DFT results

* intermetallic In2Ni in I4/mcm, no. 140, on the lattice of Zr2Ni: GGA-PBEsol average nearest-neighbour interatomic distance 2.666 angstrom, mean distance d_avg of the 15 nearest atoms from the In site 3.120 angstrom
* YAg2B2C in I4/mmm: PET-OMat-S (machine-learned potential) volume 14 Å³/atom
* beta-Sn, -2.4% biaxial strain in the (001) plane, other dimensions held: PET-OMAD-S (machine-learned potential) strain energy per atom 14.34 meV atom⁻¹, mean in-plane stress σ_∥ (positive = tensile) -3.858 GPa
* K2CuP in Cmcm: GGA-PBEsol bulk modulus 25 GPa
* antifluorite Mg2Si: HSE calculated bandgap energy 0.6 eV [measured: band gap = 0.77 eV (antifluorite, 0 K, indirect)]
* Al2GaN3 in P-3m1: GGA-PBEsol density ρ 5.296 g/cm^3, average nearest-neighbour interatomic distance 2.042 angstrom, lattice parameter a 2.903 angstrom, unit cell dimension c 7.116 angstrom, mean distance d_avg of the 6 nearest atoms from the Al site 2.036 angstrom
* Heusler LuPd2In: GGA-PBEsol average DOS within approximately ±0.2 eV of the Fermi level 0.458 states/eV per atom, mean Fermi velocity ⟨v_F⟩ 7.384 10⁵ m/s, VRH shear modulus G 40.27 GPa, VRH-averaged elastic modulus E 109.3 GPa, c11 157.8 GPa, c12 112.3 GPa
* Ga3NP2 in I-4m2, no. 119, +1.5% biaxial strain in the (001) plane: PET-OMat-S (machine-learned potential) volume 18 Å³/atom